Computed values

[r²SCAN] Ta9W18C18N9H (Amm2), no spin: enthalpy of formation = -0.5 eV per atom
[r²SCANh] Y4N2Te3 (Pnnm): enthalpy of formation = -1.8 eV per atom
[r²SCAN] ZrAuZn (P63/mmc): enthalpy of formation = -0.5 eV per atom
[r²SCAN] LiTaTeO6 (R3): enthalpy of formation = -2.1 eV per atom
[r²SCAN+rVV10] HgAl2Se2 (P-6m2): enthalpy of formation = -0.6 eV per atom
[r²SCAN] MgNiO3 (R-3): enthalpy of formation = -1.7 eV per atom
[r²SCAN] Ni4TlPb4Bi8 (P21): enthalpy of formation = 0.0 eV per atom
[r²SCAN] Sc2Sb (P4/nmm): enthalpy of formation = -0.9 eV per atom
[r²SCAN+U] Mo7Si15BAsO48 (P1): enthalpy of formation = -2.6 eV per atom
[r²SCAN] KLa2Y2In2N3 (R-3m): enthalpy of formation = -1.1 eV per atom
[r²SCAN] HfSiPO2N3 (P21/c): enthalpy of formation = -1.9 eV per atom
[r²SCAN+rVV10] TaNbS4 (P-6m2): enthalpy of formation = -1.2 eV per atom
[r²SCAN+rVV10] Cs9AsTe3 (P2/m): enthalpy of formation = -1.0 eV per atom
[r²SCAN+rVV10] RbCu2TaTe2Se2 (Ama2): enthalpy of formation = -0.7 eV per atom
[r²SCAN] GaSbO4 (I41md): enthalpy of formation = -1.8 eV per atom
[r²SCAN] Bi2NiPd4Te4 (P3m1): enthalpy of formation = -0.3 eV per atom